Ca6Mg5Zn [Cmmm, No. 65] was studied in r²SCAN, where its nearest neighbours (Ca–Zn) equals 3.27 Å and its nearest neighbours (Ca–Mg) equals 3.33 Å. Within r²SCAN, La2IrPdAs2O2 [P-4m2, No. 115] is found to have a nearest neighbours (La–O) of 2.40 Å, a nearest neighbours (Ir–As) of 2.47 Å and a nearest neighbours (Pd–As) of 2.47 Å. Y2SnI2 [R-3m, No. 166] was studied in r²SCAN+rVV10, where its nearest neighbours (Y–Sn) equals 3.03 Å and its nearest neighbours (Y–I) equals 3.17 Å. Within r²SCAN, Rh3PtGe2 [Pmc21, No. 26] is found to have a nearest neighbours (Rh–Ge) of 2.44 Å and a nearest neighbours (Pt–Ge) of 2.56 Å. Within r²SCAN+rVV10, NaCd4SbP2 [R-3m, No. 166] is found to have a nearest neighbours (Cd–P) of 2.58 Å, a nearest neighbours (Cd–Sb) of 2.90 Å and a nearest neighbours (Na–P) of 3.11 Å. Y6Mg23Ge [Fm-3m, No. 225] was studied in r²SCAN, where its nearest neighbours (Y–Ge) equals 2.87 Å and its nearest neighbours (Mg–Mg) equals 2.92 Å. Within r²SCAN+rVV10, Tl3Bi2SbTe6 [C2/m, No. 12] is found to have a nearest neighbours (Sb–Te) of 3.09 Å, a nearest neighbours (Bi–Te) of 3.15 Å and a nearest neighbours (Tl–Te) of 3.36 Å. TaPo2Cl6 [P-1, No. 2] was studied in r²SCAN+rVV10, where its nearest neighbours (Ta–Cl) equals 2.32 Å and its nearest neighbours (Po–Po) equals 2.88 Å. Within r²SCAN, Na3UPu2S6 [C2/m, No. 12] is found to have a nearest neighbours (U–S) of 2.79 Å, a nearest neighbours (Pu–S) of 2.81 Å and a nearest neighbours (Na–S) of 2.94 Å. Within r²SCAN, lithium peroxide [R3m, No. 160] is found to have a nearest neighbours (O–O) of 1.53 Å and a nearest neighbours (Li–O) of 1.92 Å. Within r²SCAN, MgTiZn3 [P-1] is found to have a nearest neighbours (Zn–Zn) of 2.58 Å, a nearest neighbours (Mg–Zn) of 2.66 Å and a nearest neighbours (Ti–Zn) of 2.73 Å. BaAgGa2Al [I-4m2] was studied in r²SCAN, where its nearest neighbours (Ag–Ga) equals 2.69 Å, its nearest neighbours (Ga–Al) equals 2.69 Å, its nearest neighbours (Ga–Ga) equals 2.69 Å and its nearest neighbours (Ba–Ga) equals 3.46 Å. Rb2CeTe3O12 [R-3m] was studied in r²SCAN, where its nearest neighbours (Te–O) equals 1.88 Å, its nearest neighbours (Ce–O) equals 2.22 Å and its nearest neighbours (Rb–O) equals 3.14 Å. Hg2Cd [I4/mmm, No. 139] was studied in r²SCAN, where its nearest neighbours (Hg–Cd) equals 2.86 Å. La2Pt3Ga4Al [P-4m2, No. 115] was studied in r²SCAN, where its nearest neighbours (Pt–Ga) equals 2.51 Å, its nearest neighbours (Ga–Al) equals 2.60 Å and its nearest neighbours (La–Pt) equals 3.28 Å. Within r²SCAN+rVV10, K4AuOBr [Cmcm] is found to have a nearest neighbours (K–O) of 2.55 Å, a nearest neighbours (K–Br) of 3.29 Å and a nearest neighbours (K–Au) of 3.31 Å. Mg4TaRh5 [P4/mmm, No. 123] was studied in r²SCAN, where its nearest neighbours (Mg–Rh) equals 2.64 Å and its nearest neighbours (Ta–Rh) equals 2.66 Å. La2MgBi [P4/mmm, No. 123] was studied in r²SCAN+rVV10, where its nearest neighbours (La–La) equals 3.44 Å, its nearest neighbours (La–Bi) equals 3.45 Å and its nearest neighbours (La–Mg) equals 3.49 Å. Li2Sr3In [P-3m1, No. 164] was studied in r²SCAN, where its nearest neighbours (Li–Sr) equals 3.48 Å and its nearest neighbours (Sr–In) equals 3.51 Å. Within r²SCAN+rVV10, Ba6Au2TlI3 [C2/m, No. 12] is found to have a nearest neighbours (Ba–Au) of 3.23 Å, a nearest neighbours (Ba–Tl) of 3.40 Å and a nearest neighbours (Ba–I) of 3.58 Å. Within r²SCAN+rVV10, Li4I2BrCl [Pmn21] is found to have a nearest neighbours (Li–Cl) of 2.36 Å, a nearest neighbours (Li–Br) of 2.51 Å and a nearest neighbours (Li–I) of 2.73 Å. Within r²SCAN+rVV10, CuInZrTe3 [Pnma, No. 62] is found to have a nearest neighbours (Cu–Te) of 2.62 Å, a nearest neighbours (Zr–Te) of 2.81 Å and a nearest neighbours (In–Te) of 3.25 Å. Within r²SCAN+rVV10, Rb3PaPu3S8 [R-3m, No. 166] is found to have a nearest neighbours (Pa–S) of 2.73 Å, a nearest neighbours (Pu–S) of 2.80 Å and a nearest neighbours (Rb–S) of 3.34 Å. Cs2LiBi [Cmcm] was studied in r²SCAN+rVV10, where its nearest neighbours (Li–Bi) equals 2.74 Å and its nearest neighbours (Cs–Cs) equals 3.93 Å. NpNiSi3 [I4mm] was studied in r²SCAN, where its nearest neighbours (Ni–Si) equals 2.25 Å and its nearest neighbours (Np–Si) equals 3.02 Å. Within r²SCAN+U+rVV10, NaTlMnCl4 [P21/m, No. 11] is found to have a nearest neighbours (Mn–Cl) of 2.34 Å, a nearest neighbours (Na–Cl) of 2.77 Å and a nearest neighbours (Tl–Cl) of 3.05 Å. Within r²SCAN+rVV10, Cs2Cu2ZrTe4 [C222] is found to have a nearest neighbours (Cu–Te) of 2.66 Å, a nearest neighbours (Zr–Te) of 2.73 Å and a nearest neighbours (Cs–Te) of 3.85 Å. Within r²SCAN, BaIn2Sn9 [R-3m, No. 166] is found to have a nearest neighbours (Sn–Sn) of 3.04 Å, a nearest neighbours (In–Sn) of 3.49 Å and a nearest neighbours (Ba–Sn) of 3.85 Å. Ba6Bi3P [P21/c, No. 14] was studied in r²SCAN+rVV10, where its nearest neighbours (Ba–P) equals 3.14 Å and its nearest neighbours (Ba–Bi) equals 3.41 Å. Within r²SCAN, Ca2VPt7P3 [I-4m2] is found to have a nearest neighbours (Pt–P) of 2.28 Å, a nearest neighbours (Pt–Pt) of 2.79 Å, a nearest neighbours (V–Pt) of 2.79 Å and a nearest neighbours (Ca–P) of 3.02 Å. Na3MgCo2O6 [C2, No. 5] was studied in r²SCAN+U, where its nearest neighbours (Co–O) equals 1.92 Å, its nearest neighbours (Mg–O) equals 2.05 Å and its nearest neighbours (Na–O) equals 2.26 Å. RbTl2Rh3F12 [R-3m, No. 166] was studied in r²SCAN, where its nearest neighbours (Rh–F) equals 1.97 Å, its nearest neighbours (Tl–F) equals 2.52 Å and its nearest neighbours (Rb–F) equals 2.79 Å.